Simulation summary

Crystal & Space group & Case & Functional & Ionization potential [eV] \\
\hline
AuBiAs (gold bismuth arsenide) & P2$_1$3, no. 198 & (001) surface, 6.6 Å slab & PBEsol+D3(BJ) & 4.52 \\